Calculated properties

r²SCAN predicts that TiMo7 (space group P4/mmm, tetragonal) has a modulus of rigidity (G) of 109 GPa and a Young's modulus of 285 GPa.
GGA-PBEsol gives SrPo4Te3 (space group Pm-3m, cubic) a modulus of rigidity (G) of 10 GPa and a Young's modulus of 27 GPa.
r²SCAN predicts that Au3Ge2Si3P6 (space group I-43m, cubic) has a modulus of rigidity (G) of 47 GPa.
r2SCAN+rVV10 gives In7AlP8 (space group F-43m, cubic) a modulus of rigidity (G) of 35 GPa and a Young's modulus of 92 GPa.